DFT results

| Formula | Case | Theory | Remark | Binding energy of the Mo 3d5/2 photoemission line (zero at the Fermi level, calibrated using one measured line) [eV] | Mo 3d5/2 core-level shift with respect to the substrate line [eV] |
|---|---|---|---|---|---|
| p(2×1)-O/Mo(110) (0.5 ML, threefold hollow) | surface Mo atom (bonded to 2 O and 10 Mo, and to C of the adsorbate; 1.0 Å below the adsorbate-free surface's top heavy atom) beside reacted AlEt3 (split into C4H10Al (on O) and C2H5 (on Mo)), θ = 0.89 nm⁻² | PBEsol ΔSCF on r²SCAN+rVV10 geometries | its lab check passed, but had no case like this; other products may be lower | 228.33 | 0.44 |